crystal  symmetry  method  result
CuZn2GaS4  I-4  r2SCAN  crystal density 4.27 g/cm^3; formation energy with respect to competing phases 5 meV per atom; atomization energy per atom 3.53 eV atom⁻¹
paramelaconite (Cu$_4$O$_3$)  -  r²SCAN+rVV10  shear modulus μ 21.8 GPa; tensile modulus 62.2 GPa